Within hybrid DFT (HSE06), Ca on Zr's site in monoclinic ZrO2 [P21/c] (net spin 0 μB at charge 0 and 1 μB at charge -1) (remark: one charge is never the lowest (negative U); one vibration describes it poorly; from an extrapolated curve; such values missed their lab check) is found to have a Huang–Rhys factor for lattice relaxation after the charge-state change -1 → 0, evaluated in charge state 0 of 43.
lone zinc atom on a free-standing one-layer 1T-PtSe2 membrane with two Se vacancies, one in each face and as near each other as possible was studied in RPBE on r²SCAN+rVV10 geometries (remark: not checked against measurements; leaving the opening costs more), where its through-sheet diffusion barrier from where the atom lands equals 0.66 eV.
5-atom ruthenium cluster on the (100) surface of copper (unreacted with the surface) was studied in r²SCAN+rVV10 (remark: this method missed its lab check; its magnetic state differs between methods), where its energy of the heaped or upright form less the flat-lying form equals 0.33 eV.
Within r²SCAN-D4//ωB97X-D3(BJ), H⁺ fragment ion production via e⁻ + SnHBr → SnBr + H⁺ + 2e⁻ in the gas phase (remark: not checked against measurements) is found to have a minimum energy thermochemically required for the reaction at 0 K of 16.04 eV.
The Co_{Ge} defect in α-GeTe was studied in r²SCAN+rVV10 with HSE06 band edges (remark: this method missed its lab check on levels), where its ZPL position for hole capture by a center of charge -3 equals 0.48 eV, its relaxation energy for hole capture in charge state -3 equals 0.16 eV and its emission bandwidth at room temperature for hole capture by a center of charge -3 equals 0.22 eV.
Within LDA on r²SCAN+rVV10 geometries, a freestanding (100)-oriented monoclinic HfO2 (P21/c) thin film with a thickness of 6 cation layers (with 2 NH3 taken up on each face per 27 Å² cell) (remark: not checked against measurements) is found to have a γ_surf (mean of both faces, relative to the crystal and free NH3 at 0 K) of 0.09 J m-2, an energy measured from the monoclinic (P21/c) bulk and a reservoir of free NH3 at 0 K of 25.6 meV per cation and an integral adsorption energy per NH3, starting from the uncovered film (negative for exothermic uptake) of -1.651 eV.
gaseous Ti(SH) (name: (sulfanyl)titanium) was studied in PBE0-D3(BJ)//ωB97X-D3(BJ) (remark: not checked against measurements; not a one-electron transition, so may not be a spectrum's first strong band), where its vertical ionisation energy (VIE) equals 6.76 eV.
The band of the N-H stretch of NH bonded to two Si (9 modes per cell) on β-Si3N4(0001) with 6.0 F and 6.0 NH per nm² (1.5 nm² cell) was studied in rev-vdW-DF2 (remark: not checked against measurements), where its infrared intensity I⊥ (per cell, field perpendicular to the surface plane) equals 140 km/mol.
The nearest metal to an H on metal at an O vacancy holding two H (charge 0) in amorphous In-Ga-Zn oxide (In:Ga:Zn = 3:1:2) was studied in HSE06 ΔSCF on r²SCAN geometries (remark: not checked against measurements; a learned potential made the glass; some sites include a lasting rearrangement of the glass), where its In 3d ⟨ΔEb⟩ over 5 In sites (zero at the mean In binding energy of the film without defects) equals 0.05 eV, its lowest In 3d chemical shift from the mean indium binding energy in the defect-free film (5 sites where the atom is indium) equals -0.20 eV, its ΔBE(In 3d) relative to the In mean in the defect-free film (max of 5 In sites) equals 0.22 eV and its 1-standard-deviation spread of the In 3d XPS chemical shift over the 5 sites at which that atom is indium equals 0.18 eV.
Hf2Cd [I4/mmm] (r2SCAN structure) was studied in r²SCAN with spin–orbit coupling + Boltzmann transport with a constant relaxation time (remark: the same calculation in r2SCAN missed its lab check on Hall coefficients for a constant mean free path; a component's sign depends on the scattering that is assumed), where its ordinary RH at 295 K (H ∥ a, low-field limit, negative if electron-like) equals 14.0 ×10⁻¹⁰ m³/C, its 295 K low-field ordinary Hall coefficient (B along c, electrons negative, holes positive) equals -0.071 ×10⁻¹⁰ m³/C and its 295 K ordinary Hall coeff. (low field, avg. over directions, − for electrons, + for holes) equals 9.32 ×10⁻¹⁰ m³/C.
the gas-phase reaction ZnH(NEtMe) → Zn + HNEtMe was studied in r²SCAN-D4//PBE0-D3(BJ) (remark: not checked against measurements), where its reaction enthalpy at 298 K equals 20.6 kJ mol⁻¹.
The reaction O-H* + Ru(tmm)(CO)3 → O-Ru(CO)3(tmm·H)* (Ru(tmm)(CO)3 = tricarbonyl(trimethylenemethane)ruthenium) at a full inhibitor layer of butyltrihydroxysilane (bound by Si(nBu)(OH)3 + H* → SiC4H11O2* + H2O; 2.8 per nm²), less one molecule per cell, on amorphous SiO2 with 4.1 OH per nm² (1.45 nm² cell, gas at 10 Pa) was studied in transition-state theory on rev-vdW-DF2//r²SCAN+rVV10 (remark: not checked against measurements; one patch of a glass that a learned potential made; the product can fall back, so it assumes a further step that takes 1 s; the slab has a lower form; with estimated vibrations), where its log10 of net reaction events per site per second at 150 °C, disregarding competing reactions equals -10.8, its log10 of net reaction events per site per second at 250 °C, disregarding competing reactions equals -11.5 and its log10 of net reaction events per site per second at 350 °C, disregarding competing reactions equals -11.9.
Within rev-vdW-DF2, the dissociation of SiClOCH(CH2N(CH3)2)(CH3)* into SiOCH(CH2N(CH3)2)(CH3)* and Cl* on Ni/Si-terminated NiSi(111) (remark: not checked against measurements) is found to have a ΔEr (each adsorbed species calculated separately) of -0.72 eV.
Within r²SCAN on r²SCAN+rVV10 geometries, a surface O atom (bonded to 4 Mg, and to Zr of the adsorbate; 0.6 Å above the adsorbate-free surface's top heavy atom) beside intact adsorbed ZrCp(NMe2)3 on bare MgO(100) (coverage 0.71 per nm²) (remark: a bond of the surface opens) is found to have a ground-state q_Bader(O) of -1.58 e and a Bader charge on O in the core-hole state, including the charge of the hole of -0.94 e.
wurtzite AlN with germanium substituted on 18.8% of cation sites and a compensating cation-vacancy concentration of 6.25% of cation sites (stress-free, one quasi-random Al36Ge9N48 cell, single domain) was studied in r²SCAN+rVV10, where its clamped-ion term e33^(0) equals -0.46 C m⁻², its ion-relaxation contribution to e33 equals 1.93 C m⁻² and its clamped-ion elastic constant C33 equals 470 GPa.
the gas-phase reaction SiH3(Me-amd) → SiH3 + Me-amd (Me-amd: N,N'-dimethylacetamidinato) was studied in ωB97M-V//PBE0-D3(BJ) (remark: not checked against measurements), where its bond dissociation enthalpy, ΔH_298 equals 387.7 kJ mol⁻¹, its Gibbs free energy of reaction at 298 K and 1 bar equals 337 kJ mol⁻¹, its Gibbs free energy of reaction at 500 K and 1 bar equals 302 kJ mol⁻¹ and its Gibbs free energy of reaction at 700 K and 1 bar equals 266 kJ mol⁻¹.
Within r²SCAN+rVV10, a wurtzite Al0.67Sc0.33N(0001) capacitor with short-circuited V(001) electrodes (8 cation planes thick, ordered alloy with zigzag chains of the rarer cation, bcc V strained to fit the film, single domain, at the interface that the polarization points toward) (remark: not checked against measurements; the electrode is strained by up to 5.4%; an interface reacted) is found to have a N(film)–V(electrode) contacts per unit interface area of 24.1 per nm², a minimum d(N–V) across the interface (film N, electrode V) of 2.00 Å, an interatomic distance averaged over N(film)···V(electrode) contacts of 2.17 Å, an Al(film)–V(electrode) contacts per unit interface area of 20.5 per nm², a minimum d(Al–V) across the interface (film Al, electrode V) of 2.58 Å and an interatomic distance averaged over Al(film)···V(electrode) contacts of 2.78 Å.
Within r²SCAN+rVV10, In adatom on a freestanding 2H-MoSe2 monolayer (remark: such values missed their lab check) is found to have a (+1/0) defect level above the top of the valence band of 1.17 eV, a (+1/0) defect level below the bottom of the conduction band of 0.40 eV and a CTL (+1/0) w.r.t. vacuum of -4.41 eV.
Within r²SCAN+rVV10, the etch step (*Si)2SiBr2 + Br2(g) → (*Si)SiBr3 + *SiBr (Br2 breaking the Si-Si back bond; once the site has reacted with 1 HBr) on Si(111) terminated with one H per outermost Si atom (1.15 nm² cell) (remark: a ligand bridges two atoms, which the equation doesn't show; other bonds change too) is found to have a zero-point correction to ΔEr, infinitely separated reactants to product of 0.00 eV.
Within BEEF-vdW on rev-vdW-DF2 geometries, an ordered monolayer of the silanetriol C6H8O3Si (O-H* + R-Si(OH)3 → O-Si(OH)2R* + H2O, R = phenyl) on hydroxylated α-Al2O3(0001) surface with 15.3 bridging OH groups per nm² (3.41 molecules per nm², 2 per cell) (remark: this kind of calculation missed its lab check; such changes were mostly too negative; the silanes aren't cross-linked) is found to have a work function shift ΔΦ on coating (vacuum-level step, excluding band bending) of 0.34 eV.
Within r²SCAN+rVV10, wurtzite Al0.67Sc0.33N with 8.33% Zn on the cation sublattice and 8.33% O on the anion sublattice (stress-free, one quasi-random Al28Sc16Zn4N44O4 cell, single domain) (remark: not checked against measurements) is found to have a piezoelectric stress coefficient e33 of 2.96 C m⁻², a piezoelectric stress coefficient e31 of -0.79 C m⁻², a piezoelectric stress coefficient e15 of -0.22 C m⁻² and an e31,f piezoelectric coefficient of a substrate-clamped film of -2.85 C m⁻².
Within optB88-vdW//r²SCAN+rVV10, the reaction MoCp2H2 → MoH(C5H5)2* + H* (MoCp2H2 = bis(cyclopentadienyl)dihydridomolybdenum) at a full inhibitor layer of aniline (bound by aniline → C6H6N* + ½ H2; 2.0 per nm²) on clean (110) facet of W (1.48 nm² cell) (remark: not checked against measurements; a spectator ligand has slipped on or left its metal) is found to have a reaction energy to the adsorbed products, relative to the separated reactants of -1.38 eV.
Within r²SCAN+rVV10, a freestanding ZnO thin film with (11-20) orientation and 5 cation layers derived from the wurtzite structure (P63mc) (bare) (remark: not checked against measurements) is found to have an effective coordination number in cation layer 1 from the surface, averaged over both faces of 3.0, an effective coordination number in cation layer 2 from the surface, averaged over both faces of 4.0 and an effective coordination number in cation layer 3 from the surface, averaged over both faces of 4.0.
Within PBE0-D3(BJ), the gas-phase reaction V(NHtBu)4 → V(NHtBu)3 + NHtBu is found to have a V-N bond distance to the departing ligand in the reactant complex of 1.858 Å, a total Wiberg-Mayer bond order to the dissociating ligand of 0.97, a relaxed force constant of the dissociating bond of 309 N/m, a QTAIM charge of the leaving ligand in the reactant of -0.50 e and an electronic bond dissociation energy without fragment relaxation of 336 kJ mol⁻¹.